Simulation summary

We ran DFT-PBEsol on GeO2(100) surface in Pnma (7.2 Å film) and found that its electron affinity is 4.45 eV. We ran DFT-PBEsol on a (110) film of RbK4F5 (about 11 Å thick ({321} on the underlying cubic axes), with Tl for the outermost K) and found that its electron affinity is 1.38 eV.